{"formula": "a-SiO2 with a surface OH coverage of 4.1 per nm²", "case": "reaction Hacac → acac* + H* (by O-H scission, opening one of the surface's Si-O bonds; Hacac = acetylacetone (enol)), A = 1.45 nm² per cell", "xc": "optB88-vdW//r2SCAN+rVV10", "remark": "r2SCAN+rVV10 missed its lab check on barriers; one patch of a glass that a learned potential made; the slab has a lower form", "activation barrier from the adsorbed state [eV]": 1.42, "saddle-point energy relative to the isolated reactants [eV]": 0.10}
{"formula": "Pt2Si (diplatinum silicide)", "sg": "I4/mmm", "case": "Si_{i}", "xc": "r2SCAN", "ΔV_rel, 216-site supercell [Å^3]": 12.7, "minimum interatomic distance between the defect atom and Pt [angstrom]": 2.49, "Bader charge on the Si point-defect atom [e]": 1.45}
{"formula": "[Cu(C3H4N2)(H2O)5]²⁺(aq)", "case": "octahedral, doublet, ligand bound by 1 ring N, protonated at ring N; ligand, in any protonation state: pyrazole", "xc": "ωB97M-V/SMD//B3LYP-D4 with no outer waters", "E(HOMO) [eV]": -9.970, "LUMO eigenvalue (state may have diffuse character) [eV]": -0.981, "ΔE_solv (continuum model) [kJ mol⁻¹]": -839.1, "magnitude of the dipole moment with the center of mass as origin [D]": 9.96}
{"formula": "gaseous SiOBr2", "case": "name: dibromooxosilicon", "xc": "binary-encounter-Bethe (BEB) theory on Hartree-Fock orbitals with an ωB97M-V threshold", "remark": "not checked against measurements", "σ_ion (total, electron impact, 12 eV) [Å²]": 0.128, "σ_ion (total, electron impact, 15 eV) [Å²]": 1.23, "σ_ion (total, electron impact, 20 eV) [Å²]": 3.92, "σ_ion (total, electron impact, 30 eV) [Å²]": 7.48, "σ_ion (total, electron impact, 50 eV) [Å²]": 10.3, "σ_ion (total, electron impact, 70 eV) [Å²]": 10.9}
{"formula": "[Ni(C2H8N2)(OH)(H2O)3]⁺ cation in water", "case": "octahedral, triplet, ligand bound by 2 amine N; ligand, in any protonation state: ethylenediamine", "xc": "B3LYP-D4/C-PCM with 12 explicit outer waters", "avg. d(Ni–N_amine) [angstrom]": 2.107, "average Ni–OH bond length [angstrom]": 2.055, "average Ni–O_w bond distance [angstrom]": 2.167, "number of H-bonds donated to outer-shell waters": 7, "number of H-bonds accepted by the solute from the outer waters": 4}
{"formula": "SiH(NMe2)3 adsorbed on Ru(0001), with a quarter layer of O in hcp hollows (2×2)", "case": "coverage 0.99 per nm², reacted: split into SiC6H18N3 (on O) and H (on Ru), 1 Si-H bond opened", "xc": "rev-vdW-DF2", "remark": "not checked against measurements; other products may be lower", "reactive adsorption energy from the gas (negative if exothermic) [eV]": -2.61}
{"formula": "gas-phase elimination of an atomic fluorine anion from HfF3(NH3)⁻ to leave HfF2(NH3)", "xc": "ωB97M-V//ωB97X-D3(BJ)", "remark": "not checked against measurements; the spin-orbit correction may lower a closed shell slightly too much", "energy change on dissociation at 0 K [eV]": 3.97}
{"formula": "substitutional fluorine impurity (F_O) in low-density (5.24 g cm⁻³) amorphous InGaZnO4", "xc": "HISS", "remark": "a learned potential made the glass; not checked against measurements", "RMS deviation of the O vacancy filling reaction energy from its site average (source ½F2, q = 0 unfilled and +1 filled, electron chemical potential at the CBM) [eV]": 0.48, "RMS deviation of the O vacancy filling reaction energy from its site average (source ½F2, q = +2 unfilled and +1 filled, electron chemical potential at the CBM) [eV]": 0.57}
{"formula": "PhSH adsorbed on Si(100)-(2×1), with one H on each dimer atom", "case": "molecularly adsorbed at 0.85 per nm²", "xc": "RPBE-D3//r2SCAN+rVV10", "remark": "not checked against measurements", "electronic adsorption energy ΔE_ads, exothermic negative [eV]": -0.40}
{"formula": "amorphous 1:1:2 indium-gallium-zinc oxide", "case": "Zn atom (bonded to 4 O at 1.90 to 2.12 Å), non-defective cell, melt-quench realization 3", "xc": "LAK on r2SCAN geometries", "remark": "such values missed their lab check; a learned potential made the glass", "nuclear quadrupole coupling constant C_Q of ⁶⁷Zn [MHz]": -23.9}
{"formula": "reactant complex of the gas-phase reaction HfCp2Cl2 + SiH(NH2)3 → HfHCp2Cl + SiCl(NH2)3", "case": "singlet; second reactant: a molecular model of a hydride on nitride; surface modeled: silicon nitride", "xc": "PW6B95-D3(BJ)//ωB97X-D3(BJ)", "remark": "not checked against measurements", "enthalpy relative to the separated reactants at 298 K [kJ mol⁻¹]": -31.8}
{"formula": "isolated Au atom on a suspended pristine 1T-PtS2 monolayer", "case": "as adsorbed", "xc": "r2SCAN+rVV10", "QTAIM charge of Au [e]": 0.16, "closest Au–S distance [angstrom]": 2.58}
{"formula": "cubic perovskite strontium titanate", "case": "H_{O}", "xc": "DD-RSH-CAM", "remark": "this method missed its lab check on levels", "no-phonon line energy for hole trapping by the defect in charge state 0 [eV]": 3.94, "Franck–Condon shift for hole capture at charge 0 [eV]": 0.70, "average phonon energy for hole capture in charge state 0 [meV]": 97, "lower bound on the electron–phonon coupling strength (Huang–Rhys S) for hole capture at defect charge 0": 7.2, "classical barrier height E_b for nonradiative h⁺ capture at q = 0 [eV]": 3.76, "vertical emission energy for radiative hole capture by the 0 state [eV]": 3.24}
{"formula": "near-interface Si dangling-bond defect backed by one N and two C at nitrided SiO2 on 4H-SiC(11-20)", "case": "0.6 Å into the 4H-SiC from interface 1, total charge 0, reaction: Si• + HCl → Si-Cl + H", "xc": "r2SCAN", "remark": "one path at one site in one model; the products have a lower arrangement; not checked against measurements", "E_FS − E(DB⁰) − E(HCl, gas) [eV]": 0.33}
{"formula": "gas-phase protolysis MoO2Cl2 + HN(CH3)2 → MoO2(N(CH3)2)Cl + HCl", "xc": "CCSD(T)//ωB97X-D3(BJ)", "remark": "the same calculation in ωB97M-V missed its lab check on activation energies; its basis overbinds saddles with such heavy atoms, so the barrier is probably too low", "enthalpy of the singlet transition state relative to the separated reactants at 298 K [kJ mol⁻¹]": 34.9}
{"formula": "beta-gallium oxide", "sg": "C2/m", "case": "Mg_{Ga}, energetically preferred configuration in each charge state", "xc": "HSE06", "remark": "not checked against measurements", "trace of the relaxation volume tensor for q = -1, E_F at the VBM [Å^3]": 3.2, "ΔV_rel (q = -1, E_F = E_C) [Å^3]": -4.3, "dE_f/dε_∥ ((001) biaxial strain, tension positive, charge state -1, E_F = E_VBM) [meV/%]": -53, "formation energy change per unit tensile strain under [100] uniaxial stress, q = -1, E_F at the valence band maximum [meV/%]": -15}
{"formula": "aqueous conversion of [TiO(CHO2)(OH)(H2O)3] (distorted octahedral, singlet, ligand bound by 1 carboxyl O) to [Ti(CH2O2)(OH)4] (trigonal bipyramidal, singlet, ligand bound by 1 carboxyl O, protonated at carboxyl O)", "case": "balanced by liquid water; ligand, in any protonation state: formate", "xc": "ωB97M-V/SMD//B3LYP-D4 with no outer waters", "remark": "not checked against measurements", "standard Gibbs energy change at 25 °C [kJ mol⁻¹]": 3.8}
{"formula": "bilayer of WSSe (S-W-Se from the bottom) on MoSe2 midway between AbA BcB and AbA CaC stacking", "case": "registry given bottom first, anions in caps, strained to a shared lattice constant a", "xc": "optB86b-vdW", "remark": "not checked against measurements; sensitive to the choice of valence shells", "stacking energy relative to AbA BcB [meV per unit cell]": 19.01, "interlayer distance between facing atomic planes [angstrom]": 3.219}
{"formula": "gas-phase abstraction Hf(N(CH3)2)4 + H → Hf(CH3NCH2)(N(CH3)2)3 + H2", "xc": "transition-state theory with Eckart tunneling on PW6B95-D3(BJ)//ωB97X-D3(BJ)", "remark": "not checked against measurements", "log10 k at 100 °C (high-pressure limit, k in cm³ molecule⁻¹ s⁻¹)": -10.6, "log10 k at 200 °C (high-pressure limit, k in cm³ molecule⁻¹ s⁻¹)": -10.5, "log10 k at 300 °C (high-pressure limit, k in cm³ molecule⁻¹ s⁻¹)": -10.4, "log10 k at 400 °C (high-pressure limit, k in cm³ molecule⁻¹ s⁻¹)": -10.3}
{"formula": "gas-phase reaction SiF(OH)3 → SiF(OH)2 + OH", "xc": "a collision-limit estimate on ωB97M-V//PBE0-D3(BJ)", "remark": "not checked against measurements", "maximum possible log10 k∞ at 200 °C, k∞ in s⁻¹": -45.2, "maximum possible log10 k∞ at 300 °C, k∞ in s⁻¹": -34.1, "maximum possible log10 k∞ at 400 °C, k∞ in s⁻¹": -26.3}
{"formula": "GaN (gallium nitride)", "case": "Co_{i}", "xc": "DD-RSH-CAM", "remark": "a lower state may be missing; less sure for a partly filled d or f shell; this method missed its lab check", "(2+/+) charge transition level above the VBM [eV]": 2.27, "(2+/+) charge transition level below the CBM [eV]": 1.37}
{"formula": "vapor-phase ligand metathesis of NbF5 with SiH2I2 giving NbF4I and SiH2FI", "xc": "PBE0-D3(BJ)//ωB97X-D3(BJ)", "remark": "not checked against measurements", "enthalpy of the singlet transition state relative to the separated reactants at 298 K [kJ mol⁻¹]": 49.3}
{"formula": "Ni-doped Σ5 (210)[001] symmetric tilt grain boundary of bcc Mo", "case": "Mo-site substitution at the loosest site, GB area per solute 0.89 nm²", "xc": "r2SCAN", "remark": "this method missed its lab check", "ΔE_seg (bulk Mo substitutional reference, negative = exothermic segregation) [eV]": -0.21}
{"formula": "sinoite (disilicon dinitride oxide)", "case": "V_{N}–B_{Si} center, charge -1, spin 1/2, about C1 symmetry, nucleus: B with 1 O at 1.42 Å and 2 N at 1.50 to 1.54 Å, part of the defect and with the most spin", "xc": "HSE06", "remark": "this charge is never the stable one; in a test radical the isotropic part was over 25% off the all-electron value", "principal ¹¹B hyperfine coupling constant of smallest magnitude [MHz]": 59.4, "intermediate-magnitude principal value of A(¹¹B) [MHz]": 60.3, "¹¹B hyperfine tensor eigenvalue of largest magnitude [MHz]": 107, "core-polarization contribution to the ¹¹B isotropic hyperfine coupling constant [MHz]": -19.0}
{"formula": "SiH2Cl2/β-Si3N4(0001) adsorption system with site densities of 6.0 per nm² for NH2 and 6.0 per nm² for NH", "case": "molecularly adsorbed at 0.67 per nm²", "xc": "r2SCAN+rVV10", "adsorbate net charge from Bader analysis [e]": -0.06, "vacuum level shift upon adsorption [eV]": 0.50}
{"formula": "an N dangling bond (backed by three Ga) near the interface of SiO2 on the polar faces of GaN", "case": "1.0 Å into the GaN from interface 2, the N face, (000-1), of GaN against SiO2, total charge 0, reaction: N• + H2 → N-H + H", "xc": "HISS", "remark": "one path at one site in one model; the products have a lower arrangement; not checked against measurements", "E_FS − E(DB⁰) − E(H2, gas) [eV]": 0.13}
{"formula": "hydroxylated monoclinic-phase HfO2 (-111), OH site density 2.3 per nm² terminal plus 2.3 per nm² bridging", "case": "reaction O-H* + MoF6 → O-MoF5* + HF (first ligand exchange), A = 1.31 nm² per surface cell", "xc": "RPBE//r2SCAN+rVV10", "remark": "not checked against measurements", "ΔE_rxn from the separated reactants to the separated products, at the most favourable site found [eV]": -0.67}
{"formula": "elementary step CH3CH2CH2C* + * → CH3CH2CHC* + H* on Mo3Si(110) with Si termination", "xc": "optB88-vdW//rev-vdW-DF2", "remark": "the same calculation in rev-vdW-DF2 missed its lab check", "activation barrier relative to the adsorbed reactant [eV]": 0.52}
{"formula": "CO2 adsorbed on Ir(111) already carrying 3.9 CH adsorbates per square nanometre", "case": "in-plane cell area 1.03 nm²", "xc": "rev-vdW-DF2", "O–C bond length in the adsorbate [angstrom]": 1.17}
{"formula": "V_O near the interfaces of a HfO2/SiO2 bilayer on Si(001)", "case": "1.1 Å into the amorphous HfO2 from interface 2, the first interface of SiO2 with HfO2, total charge 0, reaction: the O vacancy + H2 → 2 H on its cations", "xc": "RPBE", "remark": "one path at one site in one model; the H2 is bound to the site; a doubtful saddle; no saddle lies above both ends; not checked against measurements", "energy at the top of the minimum-energy path relative to the unreacted neutral site and isolated H2 [eV]": 0.98}
{"formula": "amorphous Al2O3 with 7.2 OH per nm²", "case": "reaction O-H* + SiMe3Cl → O-SiMe3* + HCl (SiMe3Cl = chlorotrimethylsilane), 1.11 nm² cell, gas at 10 Pa", "xc": "transition-state theory on r2SCAN+rVV10", "remark": "this method missed its lab check on sticking probabilities; a lower path may exist; one patch of a glass that a learned potential made; other bonds change too; the slab has a lower form", "E_a(from adsorbed state, 250 °C) in the Arrhenius rate law [eV]": 0.42, "log10 A (s⁻¹), reaction from the adsorbed state, 250 °C": 10.9, "log10 of the first-order rate constant for reaction of the adsorbed species, in s⁻¹, at 250 °C": 6.9, "log10(k_rev/s⁻¹) at 250 °C": 6.5, "log10 of the reaction probability per surface collision at 250 °C": -3.9}
{"formula": "cyclo[CH(SiI2)CHCHCHCH] adsorbed on Ru/Si-terminated CsCl-type RuSi(110)", "xc": "rev-vdW-DF2", "shortest Si–Ru bond length between adsorbate and surface [angstrom]": 2.35, "nearest-neighbour distance from adsorbate Si to surface Si [angstrom]": 2.82, "shortest I–Ru bond length between adsorbate and surface [angstrom]": 2.83, "shortest C–Ru bond length between adsorbate and surface [angstrom]": 2.27, "longest I-Si bond length in the adsorbate [angstrom]": 2.64, "Si–C bond length in the adsorbate [angstrom]": 1.95}